Relaxed structures from a DFT study of interstitial Ga at the Frank partial of interstitial type in Si (Fd-3m)

They can include metastable forms and reference structures, such as a clean host or a free molecule. Learned potentials proposed many of the starting structures, and made any amorphous part.

The defect in the dipole's cell (GaSi624, charge -2, net moment 1 μB), relaxed in r2SCAN:
625
Lattice="20.0514 -20.3168 -0.0005 20.2121 20.3168 -0.0013 0 0 15.3992" pbc="T T T"
Si 25.351 -12.416 0.019
Si 18.638 -9.76 0.019
Si 14.138 -9.107 0.005
Si 20.886 -9.028 0.038
Si 14.146 -6.727 0.042
Si 28.114 3.318 0.045
Si 25.58 6.815 0.027
Si 18.813 9.021 0.036
Si 21.061 9.773 0.014
Si 14.337 12.393 0.018
Si 25.365 -10.078 0.056
Si 27.654 -9.562 0.099
Si 27.647 -7.189 0.112
Si 20.91 -6.681 0.077
Si 29.925 -6.648 0.112
Si 23.187 -6.02 0.096
Si 16.381 -5.876 0.066
Si 29.932 -4.281 0.144
Si 23.228 -3.652 0.133
Si 16.396 -3.501 0.116
Si 11.808 -2.796 0.12
Si 18.674 -2.732 0.125
Si 21.069 2.748 0.119
Si 23.353 3.529 0.11
Si 16.471 3.603 0.135
Si 23.355 5.914 0.058
Si 16.513 5.978 0.096
Si 9.783 6.545 0.129
Si 18.793 6.669 0.074
Si 12.052 7.12 0.115
Si 12.049 9.496 0.097
Si 14.329 10.048 0.055
Si 25.511 -2.988 0.156
Si 18.724 -0.361 0.184
Si 20.998 0.375 0.181
Si 14.182 2.892 0.165
Si 9.761 4.153 0.175
Si 25.512 -0.584 0.294
Si 14.186 0.476 0.278
Si 11.923 -0.289 0.426
Si 29.303 1.343 0.446
Si 27.856 -0.462 0.504
Si 8.289 -1.331 1.471
Si 6.001 -1.132 1.596
Si 33.454 1.191 1.563
Si 35.734 -1.905 1.729
Si 33.6 -1.072 1.674
Si 5.94 1.128 1.652
Si 3.827 1.952 1.738
Si 37.769 1.983 1.735
Si 22.063 18.353 1.731
Si 19.913 19.162 1.75
Si 19.708 -19.144 1.751
Si 17.546 -15.991 1.841
Si 6.39 -4.752 1.841
Si 8.511 -3.622 1.843
Si 31.178 1.623 1.839
Si 22.124 16.012 1.834
Si 24.112 -16.068 1.87
Si 19.742 -15.206 1.857
Si 26.441 -13.267 1.944
Si 13.105 -13.108 1.887
Si 19.742 -12.876 1.9
Si 15.284 -12.177 1.9
Si 21.979 -12.158 1.92
Si 15.281 -9.827 1.933
Si 10.814 -9.528 1.898
Si 10.864 -7.159 1.892
Si 33.308 -4.733 1.888
Si 35.594 -4.221 1.863
Si 6.359 4.728 1.899
Si 33.372 4.899 1.88
Si 28.854 7.282 1.899
Si 22.213 9.034 1.941
Si 28.892 9.646 1.9
Si 24.439 9.901 1.921
Si 17.708 12.156 1.916
Si 24.442 12.259 1.885
Si 19.943 12.888 1.895
Si 26.625 13.24 1.867
Si 13.248 13.252 1.939
Si 19.929 15.221 1.852
Si 28.744 -10.469 2.029
Si 22.001 -9.825 1.96
Si 24.278 -9.213 1.984
Si 17.509 -8.997 1.95
Si 31.008 -7.548 2.036
Si 24.302 -6.856 2.02
Si 17.525 -6.638 1.99
Si 26.584 -6.255 2.043
Si 12.984 -6.001 1.974
Si 19.787 -5.879 2.006
Si 12.978 -3.573 2.037
Si 19.826 -3.515 2.046
Si 15.239 -2.724 2.049
Si 24.542 2.742 2.015
Si 19.912 3.528 2.04
Si 26.8 3.681 2.01
Si 31.235 3.915 1.987
Si 19.939 5.893 2
Si 26.736 6.099 1.959
Si 13.122 6.193 2.044
Si 22.202 6.67 1.98
Si 15.402 6.821 2.017
Si 8.697 7.474 2.04
Si 15.421 9.184 1.981
Si 17.695 9.819 1.957
Si 10.966 10.401 2.027
Si 26.629 -3.859 2.081
Si 22.114 -2.798 2.06
Si 22.143 -0.413 2.103
Si 17.586 0.425 2.119
Si 17.62 2.8 2.062
Si 10.8 3.149 2.134
Si 13.082 3.791 2.08
Si 28.953 -3.398 2.178
Si 15.319 -0.333 2.175
Si 24.411 0.332 2.166
Si 10.878 0.717 2.427
Si 28.867 -1.094 2.543
Si 8.82 -0.063 3.333
Si 5.019 -1.919 3.542
Si 30.794 0.018 3.463
Si 34.55 1.952 3.499
Si 32.508 -1.592 3.645
Si 2.861 -1.156 3.645
Si 36.785 -1.132 3.649
Si 36.72 1.184 3.631
Si 7.143 1.596 3.571
Si 20.732 -18.345 3.677
Si 2.82 1.155 3.661
Si 18.879 18.364 3.669
Si 20.82 -16.004 3.776
Si 23.04 -15.272 3.797
Si 16.473 -15.218 3.782
Si 23.072 -12.96 3.841
Si 16.428 -12.893 3.819
Si 18.641 -12.095 3.832
Si 11.956 -10.179 3.831
Si 7.582 -7.673 3.803
Si 9.715 -6.512 3.809
Si 5.183 -4.206 3.757
Si 9.736 -4.129 3.793
Si 32.242 -3.893 3.827
Si 7.447 3.876 3.82
Si 34.521 4.246 3.784
Si 32.124 7.785 3.816
Si 27.745 10.287 3.829
Si 21.059 12.115 3.822
Si 23.272 12.928 3.807
Si 16.613 12.965 3.834
Si 23.226 15.25 3.765
Si 16.627 15.283 3.786
Si 18.844 16.019 3.769
Si 25.354 -12.412 3.87
Si 25.371 -10.073 3.907
Si 18.647 -9.754 3.872
Si 14.117 -9.128 3.862
Si 20.896 -9.016 3.889
Si 14.138 -6.741 3.898
Si 20.924 -6.666 3.927
Si 23.202 -5.988 3.945
Si 16.374 -5.882 3.919
Si 27.959 2.866 3.922
Si 23.366 3.522 3.94
Si 29.929 4.326 3.864
Si 23.358 5.909 3.905
Si 16.514 5.978 3.944
Si 18.793 6.668 3.922
Si 29.975 6.677 3.851
Si 25.581 6.814 3.89
Si 18.813 9.021 3.884
Si 25.594 9.202 3.854
Si 21.061 9.772 3.863
Si 14.331 10.048 3.904
Si 14.338 12.393 3.865
Si 27.658 -9.553 3.952
Si 27.661 -7.178 3.968
Si 29.945 -6.665 4.005
Si 23.257 -3.613 3.981
Si 16.393 -3.505 3.968
Si 25.538 -2.903 3.999
Si 11.807 -2.795 3.972
Si 18.672 -2.733 3.974
Si 18.73 -0.362 4.035
Si 21.008 0.373 4.028
Si 21.077 2.747 3.962
Si 14.183 2.891 4.013
Si 16.471 3.603 3.984
Si 9.763 4.152 4.025
Si 9.785 6.545 3.98
Si 12.053 7.12 3.967
Si 12.051 9.495 3.95
Si 29.961 -4.305 4.079
Si 25.524 -0.486 4.102
Si 14.185 0.475 4.128
Si 11.922 -0.289 4.276
Ga 27.821 0.3 4.282
Si 8.286 -1.329 5.322
Si 5.997 -1.13 5.445
Si 33.634 1.165 5.446
Si 31.338 1.337 5.393
Si 33.735 -1.099 5.544
Si 5.938 1.129 5.5
Si 19.701 -19.144 5.59
Si 35.835 -1.942 5.599
Si 3.825 1.952 5.586
Si 37.761 1.984 5.566
Si 22.056 18.356 5.575
Si 19.903 19.161 5.592
Si 24.113 -16.068 5.719
Si 17.56 -15.99 5.696
Si 19.754 -15.204 5.71
Si 13.073 -13.185 5.728
Si 15.257 -12.214 5.745
Si 10.864 -7.162 5.745
Si 6.389 -4.749 5.694
Si 33.333 -4.743 5.748
Si 35.623 -4.245 5.72
Si 8.509 -3.619 5.695
Si 31.176 3.663 5.703
Si 6.36 4.729 5.748
Si 33.294 4.801 5.703
Si 24.441 12.26 5.738
Si 19.942 12.887 5.742
Si 26.622 13.245 5.722
Si 19.928 15.22 5.698
Si 22.122 16.015 5.681
Si 26.443 -13.266 5.793
Si 19.751 -12.872 5.75
Si 21.986 -12.15 5.77
Si 15.268 -9.855 5.781
Si 22.011 -9.816 5.81
Si 10.803 -9.531 5.754
Si 24.288 -9.196 5.832
Si 17.499 -9.009 5.799
Si 17.521 -6.648 5.838
Si 12.98 -6.001 5.826
Si 26.758 3.616 5.841
Si 19.939 5.892 5.849
Si 26.727 6.057 5.82
Si 22.202 6.665 5.828
Si 28.814 7.285 5.773
Si 22.212 9.031 5.791
Si 15.422 9.184 5.831
Si 28.883 9.646 5.764
Si 17.696 9.819 5.805
Si 24.435 9.902 5.776
Si 17.709 12.157 5.762
Si 13.26 13.245 5.797
Si 28.748 -10.467 5.879
Si 31.022 -7.563 5.908
Si 24.314 -6.833 5.865
Si 26.596 -6.219 5.888
Si 19.784 -5.882 5.854
Si 26.634 -3.809 5.917
Si 12.978 -3.573 5.888
Si 19.823 -3.518 5.894
Si 22.111 -2.793 5.906
Si 15.237 -2.724 5.899
Si 24.503 2.736 5.88
Si 17.622 2.8 5.909
Si 19.914 3.527 5.885
Si 13.085 3.788 5.93
Si 13.124 6.188 5.893
Si 15.403 6.82 5.867
Si 8.698 7.475 5.89
Si 10.972 10.391 5.889
Si 28.918 -3.192 5.993
Si 22.134 -0.414 5.97
Si 15.318 -0.333 6.024
Si 24.399 0.334 5.995
Si 17.584 0.425 5.966
Si 10.801 3.148 5.984
Si 28.853 -0.755 6.291
Si 10.879 0.716 6.278
Si 8.818 -0.06 7.183
Si 30.855 0.061 7.248
Si 5.01 -1.915 7.391
Si 7.137 1.596 7.422
Si 34.631 1.95 7.392
Si 20.726 -18.344 7.522
Si 32.538 -1.583 7.463
Si 2.85 -1.156 7.495
Si 36.828 -1.137 7.524
Si 2.814 1.155 7.507
Si 36.783 1.178 7.497
Si 18.912 18.358 7.536
Si 20.828 -16.004 7.627
Si 23.046 -15.27 7.648
Si 16.459 -15.218 7.621
Si 5.179 -4.201 7.606
Si 9.738 -4.129 7.643
Si 29.958 4.188 7.648
Si 34.502 4.243 7.612
Si 16.643 15.271 7.646
Si 23.222 15.255 7.613
Si 18.856 16.014 7.624
Si 23.077 -12.957 7.69
Si 16.425 -12.895 7.662
Si 25.358 -12.406 7.718
Si 18.639 -12.095 7.677
Si 11.953 -10.205 7.672
Si 18.647 -9.754 7.718
Si 14.11 -9.141 7.706
Si 20.897 -9.013 7.736
Si 7.581 -7.671 7.657
Si 14.136 -6.75 7.744
Si 9.712 -6.51 7.658
Si 32.249 -3.877 7.667
Si 7.445 3.874 7.669
Si 29.983 6.581 7.657
Si 25.572 6.794 7.738
Si 32.111 7.749 7.651
Si 18.812 9.021 7.733
Si 25.592 9.19 7.704
Si 21.06 9.771 7.712
Si 27.735 10.29 7.682
Si 21.057 12.115 7.672
Si 14.346 12.388 7.72
Si 23.266 12.935 7.654
Si 16.622 12.955 7.69
Si 25.376 -10.065 7.754
Si 27.663 -9.542 7.797
Si 27.662 -7.161 7.808
Si 20.925 -6.662 7.774
Si 29.932 -6.599 7.827
Si 23.205 -5.981 7.792
Si 16.37 -5.887 7.766
Si 23.25 -3.604 7.828
Si 16.39 -3.509 7.815
Si 25.537 -2.9 7.849
Si 11.807 -2.793 7.822
Si 18.667 -2.736 7.822
Si 21.06 2.745 7.819
Si 27.904 2.815 7.792
Si 23.341 3.521 7.8
Si 16.476 3.602 7.835
Si 23.346 5.905 7.76
Si 16.515 5.977 7.795
Si 9.785 6.542 7.829
Si 18.794 6.667 7.772
Si 12.056 7.107 7.817
Si 12.058 9.477 7.8
Si 14.334 10.043 7.756
Si 29.942 -4.204 7.868
Si 18.715 -0.365 7.886
Si 20.984 0.372 7.879
Si 14.187 2.891 7.864
Si 9.761 4.15 7.874
Si 25.528 -0.475 7.952
Si 14.188 0.476 7.979
Si 11.925 -0.288 8.126
Si 27.794 0.273 8.111
Si 8.282 -1.327 9.169
Si 31.38 1.374 9.166
Si 5.993 -1.129 9.294
Si 33.664 1.159 9.303
Si 33.718 -1.106 9.398
Si 5.931 1.13 9.351
Si 3.815 1.951 9.437
Si 37.792 1.985 9.434
Si 22.064 18.355 9.438
Si 19.724 -19.145 9.451
Si 17.557 -15.989 9.536
Si 6.386 -4.742 9.542
Si 8.507 -3.616 9.542
Si 35.825 -1.942 9.45
Si 31.186 3.673 9.546
Si 33.301 4.805 9.543
Si 22.126 16.015 9.535
Si 19.914 19.161 9.462
Si 24.112 -16.07 9.57
Si 19.752 -15.203 9.554
Si 26.441 -13.268 9.641
Si 13.074 -13.183 9.567
Si 19.751 -12.872 9.596
Si 15.257 -12.213 9.588
Si 21.986 -12.151 9.617
Si 15.268 -9.855 9.625
Si 10.803 -9.542 9.592
Si 17.498 -9.011 9.645
Si 10.867 -7.17 9.587
Si 33.329 -4.739 9.593
Si 35.622 -4.247 9.567
Si 6.359 4.727 9.597
Si 28.834 7.236 9.588
Si 22.209 9.032 9.642
Si 28.894 9.612 9.59
Si 24.429 9.91 9.615
Si 17.712 12.153 9.618
Si 24.437 12.266 9.581
Si 19.945 12.885 9.596
Si 13.257 13.247 9.642
Si 26.616 13.253 9.567
Si 19.934 15.218 9.554
Si 28.746 -10.469 9.723
Si 22.009 -9.817 9.657
Si 24.286 -9.198 9.68
Si 31.016 -7.559 9.716
Si 24.309 -6.836 9.712
Si 17.519 -6.65 9.685
Si 26.592 -6.227 9.735
Si 12.981 -6.004 9.671
Si 19.781 -5.885 9.702
Si 12.979 -3.575 9.735
Si 19.816 -3.521 9.742
Si 15.238 -2.724 9.748
Si 24.487 2.732 9.738
Si 19.915 3.527 9.746
Si 26.744 3.595 9.716
Si 19.936 5.893 9.703
Si 26.731 6.042 9.663
Si 13.125 6.186 9.745
Si 22.198 6.666 9.682
Si 15.403 6.818 9.718
Si 8.697 7.473 9.737
Si 15.424 9.182 9.683
Si 17.697 9.816 9.658
Si 10.969 10.392 9.717
Si 26.625 -3.819 9.763
Si 28.905 -3.182 9.815
Si 22.102 -2.799 9.755
Si 22.121 -0.421 9.807
Si 24.38 0.332 9.846
Si 17.585 0.424 9.823
Si 17.622 2.799 9.765
Si 10.8 3.148 9.834
Si 13.085 3.786 9.78
Si 15.319 -0.333 9.877
Si 28.797 -0.726 10.116
Si 10.877 0.717 10.126
Si 8.817 -0.061 11.031
Si 30.835 0.113 11.003
Si 5.017 -1.915 11.246
Si 34.637 1.956 11.249
Si 32.485 -1.574 11.302
Si 7.138 1.596 11.269
Si 20.726 -18.345 11.389
Si 2.859 -1.155 11.352
Si 36.802 -1.138 11.384
Si 2.815 1.157 11.368
Si 36.785 1.177 11.351
Si 18.892 18.359 11.394
Si 20.819 -16.004 11.477
Si 23.038 -15.274 11.497
Si 16.469 -15.215 11.465
Si 23.07 -12.962 11.54
Si 16.429 -12.892 11.505
Si 18.641 -12.096 11.524
Si 11.955 -10.198 11.514
Si 7.584 -7.674 11.49
Si 9.713 -6.51 11.497
Si 5.18 -4.201 11.459
Si 9.737 -4.128 11.487
Si 32.237 -3.879 11.509
Si 7.445 3.876 11.519
Si 29.974 4.196 11.499
Si 34.515 4.251 11.452
Si 29.993 6.589 11.498
Si 32.119 7.757 11.492
Si 25.59 9.209 11.536
Si 27.744 10.285 11.506
Si 21.058 12.116 11.525
Si 23.269 12.932 11.505
Si 16.617 12.958 11.54
Si 16.639 15.273 11.497
Si 23.224 15.253 11.466
Si 18.853 16.014 11.474
Si 25.352 -12.415 11.566
Si 25.367 -10.077 11.601
Si 18.645 -9.756 11.565
Si 27.654 -9.56 11.643
Si 14.114 -9.137 11.552
Si 20.893 -9.019 11.585
Si 14.138 -6.747 11.59
Si 20.918 -6.669 11.622
Si 29.928 -6.654 11.64
Si 23.196 -5.996 11.641
Si 16.373 -5.886 11.614
Si 23.354 5.91 11.612
Si 16.513 5.977 11.646
Si 18.792 6.669 11.625
Si 25.572 6.823 11.566
Si 18.812 9.021 11.587
Si 12.052 9.491 11.644
Si 21.059 9.773 11.564
Si 14.331 10.046 11.605
Si 14.341 12.391 11.569
Si 27.649 -7.186 11.653
Si 29.941 -4.287 11.652
Si 23.236 -3.62 11.677
Si 16.393 -3.507 11.665
Si 25.52 -2.936 11.701
Si 11.807 -2.794 11.668
Si 18.671 -2.735 11.674
Si 18.731 -0.363 11.74
Si 21.011 0.372 11.74
Si 21.074 2.747 11.678
Si 27.917 2.809 11.653
Si 14.183 2.89 11.715
Si 23.361 3.522 11.672
Si 16.471 3.603 11.685
Si 9.761 4.151 11.724
Si 9.784 6.544 11.678
Si 12.053 7.117 11.664
Si 25.475 -0.509 11.795
Si 14.184 0.476 11.828
Si 27.708 0.23 11.949
Si 11.922 -0.289 11.975
Si 31.365 1.411 12.947
Si 8.289 -1.329 13.019
Si 6.002 -1.13 13.146
Si 33.641 1.163 13.14
Si 5.939 1.129 13.202
Si 19.702 -19.144 13.312
Si 35.771 -1.932 13.306
Si 33.648 -1.1 13.256
Si 3.826 1.952 13.29
Si 37.762 1.984 13.302
Si 22.061 18.355 13.287
Si 19.909 19.162 13.311
Si 24.111 -16.067 13.42
Si 17.544 -15.99 13.392
Si 19.741 -15.209 13.407
Si 13.09 -13.161 13.409
Si 19.739 -12.88 13.448
Si 15.271 -12.203 13.433
Si 10.811 -9.527 13.435
Si 10.864 -7.159 13.431
Si 6.391 -4.751 13.39
Si 33.321 -4.736 13.438
Si 35.612 -4.242 13.414
Si 8.511 -3.621 13.39
Si 31.217 3.713 13.404
Si 6.358 4.729 13.447
Si 33.327 4.827 13.381
Si 28.856 7.275 13.428
Si 28.893 9.641 13.428
Si 24.442 12.261 13.432
Si 19.943 12.887 13.446
Si 26.625 13.241 13.413
Si 19.929 15.22 13.405
Si 22.123 16.014 13.386
Si 26.44 -13.266 13.492
Si 21.974 -12.165 13.468
Si 15.274 -9.845 13.472
Si 21.992 -9.835 13.508
Si 24.266 -9.229 13.529
Si 17.503 -9.006 13.494
Si 17.523 -6.645 13.535
Si 12.983 -6 13.518
Si 26.781 3.694 13.527
Si 26.733 6.11 13.487
Si 22.2 6.67 13.531
Si 22.212 9.035 13.491
Si 15.421 9.184 13.532
Si 17.695 9.82 13.509
Si 24.436 9.905 13.465
Si 17.708 12.158 13.47
Si 13.25 13.25 13.49
Si 28.744 -10.469 13.574
Si 31.009 -7.55 13.57
Si 24.278 -6.878 13.562
Si 26.553 -6.293 13.584
Si 19.786 -5.882 13.553
Si 26.576 -3.913 13.608
Si 12.978 -3.572 13.582
Si 19.823 -3.517 13.594
Si 28.87 -3.412 13.584
Si 22.113 -2.8 13.612
Si 15.239 -2.724 13.597
Si 24.536 2.743 13.61
Si 17.619 2.8 13.612
Si 19.91 3.529 13.593
Si 13.083 3.79 13.63
Si 19.938 5.893 13.551
Si 13.122 6.192 13.594
Si 15.401 6.821 13.568
Si 8.696 7.474 13.587
Si 10.966 10.399 13.569
Si 22.157 -0.416 13.676
Si 15.317 -0.333 13.724
Si 24.439 0.329 13.733
Si 17.583 0.425 13.668
Si 10.8 3.149 13.684
Si 28.693 -1.072 13.768
Si 10.879 0.717 13.976
Si 30.621 -0.078 14.511
Si 8.821 -0.063 14.882
Si 5.021 -1.919 15.093
Si 7.143 1.596 15.121
Si 34.56 1.96 15.11
Si 20.732 -18.345 15.233
Si 32.382 -1.559 15.156
Si 2.863 -1.157 15.198
Si 36.789 -1.132 15.221
Si 2.821 1.155 15.214
Si 36.726 1.183 15.213
Si 18.882 18.363 15.237
Si 20.819 -16.004 15.327
Si 23.038 -15.273 15.348
Si 16.451 -15.217 15.322
Si 7.585 -7.678 15.345
Si 5.183 -4.206 15.306
Si 9.737 -4.131 15.339
Si 34.489 4.258 15.317
Si 32.194 7.85 15.346
Si 23.226 15.25 15.315
Si 16.627 15.284 15.349
Si 18.844 16.018 15.324
Si 23.069 -12.963 15.391
Si 16.418 -12.892 15.363
Si 18.633 -12.1 15.377
Si 11.981 -10.133 15.366
Si 9.717 -6.515 15.351
Si 32.221 -3.879 15.351
Si 7.446 3.876 15.369
Si 30.154 4.473 15.379
Si 30.077 6.782 15.354
Si 25.595 9.203 15.393
Si 27.75 10.28 15.364
Si 21.059 12.116 15.373
Si 23.272 12.929 15.355
Si 16.612 12.966 15.391
